Calculated properties

Compound & Space group & System & Method & Remark & Result \\
\hline
(101) surface of α-cristobalite SiO2 with a single-silanol density of 4.9 nm⁻² & - & O atom (in C4H11HfO2; bonded to C and Hf; one of 2 alike) of the adsorbed product of the step O-Hf(OEt)3* → O-HfH(OEt)2* + MeCH=O (earlier: Hf(OEt)4 monomer binds at O-H and loses OEt as EtOH), coverage 0.61 per nm² & r2SCAN on r2SCAN+rVV10 geometries & the product may have lower forms & ground-state partial charge on O from Bader analysis -1.22 e; final-state partial charge on O from Bader analysis, including the charge of the core hole -0.70 e; screening electrons gained by the adsorbate with the core hole (Bader count, which overstates charge transfer) 0.14; range (max − min) of O 1s shifts over like atoms in the initial-state approximation 0.12 eV \\
monoclinic HfO2 & P2_1/c & Lu–Zr defect pair (Lu_Hf–Zr_Hf), charge -1 & DFT-r2SCAN & - & partial charge q from Bader analysis of one O atom 3.0 Å away from the defect center, the lower in signed value of 2 types there -1.37 e; partial charge q from Bader analysis of one O atom 3.0 Å away from the defect center, the higher in signed value of 2 types there -1.30 e; Bader charge of one Hf atom 3.1 Å from the defect center 2.65 e; Bader charge of one O atom 3.3 Å from the defect center -1.37 e; average net Bader charge of 2 oxygen atoms at a distance of 3.8 Å from the defect centre -1.37 e; average net Bader charge of 3 oxygen atoms at a distance of 4.1 Å from the defect centre -1.36 e \\
wurtzite BeO & - & B–Li defect pair (B_Be–Li_Be), charge 0 & DFT-r2SCAN & - & Bader charge of one O atom 1.0 Å from the defect center -1.66 e; average net Bader charge of 2 oxygen atoms at a distance of 2.0 Å from the defect centre -1.69 e; average net Bader charge of 2 oxygen atoms at a distance of 2.3 Å from the defect centre -1.69 e; average net Bader charge of 2 beryllium atoms at a distance of 2.3 Å from the defect centre 1.72 e; Bader charge of one Be atom 2.4 Å from the defect center 1.72 e; Bader charge of one O atom 2.8 Å from the defect center -1.69 e \\
bare Si0.5Ge0.5(100), with buckled dimers (p(2×2)) & - & O atom (bonded to H and C) of intact adsorbed acetylacetone (enol), coverage 0.82 per nm² & r2SCAN on r2SCAN+rVV10 geometries & one random arrangement of the alloy & ground-state partial charge on O from Bader analysis -1.17 e; final-state partial charge on O from Bader analysis, including the charge of the core hole -0.75 e; screening electrons gained by the adsorbate with the core hole (Bader count, which overstates charge transfer) 0.35 \\
hydroxylated (001) face of monoclinic-phase ZrO2 bearing 7.5 bridging OH groups per square nanometer & - & O atom (in C6H17HfN2O; bonded to H and Hf, and to Zr of the surface) of the adsorbed product of the step O-Hf(NEtMe)3* + H2O → O-Hf(NEtMe)2(OH)* + HNEtMe (earlier: Hf(NEtMe)4 binds at O-H and loses NEtMe as HNEtMe), coverage 0.93 per nm² & r2SCAN on r2SCAN+rVV10 geometries & the product may have lower forms & ground-state partial charge on O from Bader analysis -1.31 e; final-state partial charge on O from Bader analysis, including the charge of the core hole -0.82 e; screening electrons gained by the adsorbate with the core hole (Bader count, which overstates charge transfer) 0.19 \\
F- and NH-terminated amorphous Si3N4 (4.3 and 4.3 per nm², respectively) & - & O atom (in O2; bonded to O) of reacted O3 (split into O (on N) and O2 (on Si)), coverage 0.86 per nm² & r2SCAN on r2SCAN+rVV10 geometries & one small patch, and a learned potential made the glass; the surface is metastable, as it has a lower form; other products may be lower; less sure, as electrons probably drifted into a level that the hole pulls down & final-state partial charge on O from Bader analysis, including the charge of the core hole -0.12 e; screening electrons gained by the adsorbate with the core hole (Bader count, which overstates charge transfer) 0.52 \\
HfZrO4 & Pc & La–Y defect pair (La_Hf–Y_Zr), polar orthorhombic phase, Hf and Zr in alternate (001) planes, charge 0, atom: O with 1 Zr at 2.07 Å, 1 Hf at 2.15 Å, 1 La at 2.27 Å and 1 Y at 2.30 Å, 2.3 Å from the defect & DFT-r2SCAN & - & ground-state q_Bader(O) -1.33 e; Bader charge difference Δq of O (defective minus pristine crystal) 0.01 e \\
Ru(0001), with a quarter layer of O in hcp hollows (2×2) & - & O atom (bonded to C, and to Ru of the surface; accepting an H bond from O) of intact adsorbed 2,2,6,6-tetramethyl-3,5-heptanedione (enol), coverage 0.57 per nm² & r2SCAN on r2SCAN+rVV10 geometries & - & ground-state partial charge on O from Bader analysis -1.19 e; final-state partial charge on O from Bader analysis, including the charge of the core hole -0.75 e; screening electrons gained by the adsorbate with the core hole (Bader count, which overstates charge transfer) 0.65 \\
a-Si2N2O with 1.7 NH2/nm², 3.4 OH/nm² and 3.4 NH/nm² & - & O atom (in CH3O3S, which has no bond to the surface; bonded to S; accepting an H bond from N, accepting an H bond from O; one of 3 alike) of reacted MeSO3H (split into CH3O3S (with no bond to the surface) and H (on N)), coverage 0.85 per nm² & r2SCAN on r2SCAN+rVV10 geometries & one small patch, and a learned potential made the glass; the surface is metastable, as it has a lower form; other products may be lower & ground-state partial charge on O from Bader analysis -1.38 e; final-state partial charge on O from Bader analysis, including the charge of the core hole -0.77 e; screening electrons gained by the adsorbate with the core hole (Bader count, which overstates charge transfer) 0.11; range (max − min) of O 1s shifts over like atoms in the initial-state approximation 0.28 eV \\
rhombohedral perovskite LaAlO3 & - & Mg–Sr defect pair (Mg_Al–Sr_La), charge 0 & DFT-r2SCAN & - & Bader charge of one O atom 1.6 Å from the defect center -1.53 e; Bader charge of one O atom 1.8 Å from the defect center -1.52 e; Bader charge of one O atom 1.9 Å from the defect center -0.85 e; average net Bader charge of 3 oxygen atoms at a distance of 3.1 Å from the defect centre -1.55 e; average net Bader charge of 2 oxygen atoms at a distance of 3.2 Å from the defect centre -1.54 e; average net Bader charge of 3 oxygen atoms at a distance of 3.3 Å from the defect centre -1.55 e \\
TaSi2 & P6222 & interstitial O, another low site, O next to 2 Si and 2 Ta, 1.40 Å from the nearest ideal Si site & DFT-r2SCAN & - & net Bader charge of oxygen -1.68 e; O Bader volume 9.3 Å³ \\
rutile GeO2 & P4_2/mnm & substitutional Ag on the Ge site (Ag_Ge), charge +1, atom: O with 2 Ge at 1.87 to 1.92 Å and 1 Ag at 1.97 Å, 2.0 Å from the defect & DFT-r2SCAN & - & ground-state q_Bader(O) -1.06 e \\
β-Ga2O3 & C2/m & Zr–O defect pair (Zr_Ga–O_i), charge -1, on the Ga site with 6 O at 1.94 to 2.07 Å, atom: O with 2 Ga at 1.91 to 1.92 Å, 1 Zr at 2.04 Å and 4 O at 2.29 to 2.46 Å, part of the defect & DFT-r2SCAN & - & ground-state q_Bader(O) -1.26 e \\
hydroxylated wurtzite ZnO(0001), with 5.6 bridging OH per nm² & - & surface O atom (bonded to H and Zn, and to In of the adsorbate; donating an H bond to O; 0.6 Å above the adsorbate-free surface's top heavy atom) beside the adsorbed product of the step O-InEt2* + H2O → O-InEt(OH)* + C2H6 (earlier: InEt3 binds at O-H and loses Et as C2H6), coverage 0.92 per nm² & r2SCAN on r2SCAN+rVV10 geometries & the slab has an unscreened polarization field; the product may have lower forms & ground-state partial charge on O from Bader analysis -1.31 e; final-state partial charge on O from Bader analysis, including the charge of the core hole -0.82 e \\
rutile (TiO2) & - & Al–H defect pair (Al_Ti–H_i), charge 0, atom: O with 1 H at 0.98 Å, 1 Al at 1.95 Å and 2 Ti at 2.15 to 2.16 Å, 1.0 Å from the defect & DFT-r2SCAN & - & ground-state q_Bader(O) -1.39 e; Bader charge difference Δq of O (defective minus pristine crystal) -0.22 e \\
α-Al2O3 & - & C–La defect pair (C_O–La_Al), charge 0 & DFT-r2SCAN & - & Bader charge of one O atom 3.5 Å from the defect center -1.63 e; Bader charge of one Al atom 3.6 Å from the defect center 2.51 e; Bader charge of one Al atom 4.4 Å from the defect center 2.51 e \\